Calculated properties

crystal & system & method & remark & ¹⁷O C_Q [MHz] \\
\hline
amorphous In-Ga oxide (In:Ga = 1:2) & O atom (bonded to 2 In and 1 Ga at 1.76 to 2.15 Å), defect-free, quenched sample 4 & HSE06 on r²SCAN geometries & such values missed their lab check; a learned potential made the glass & 5.13 \\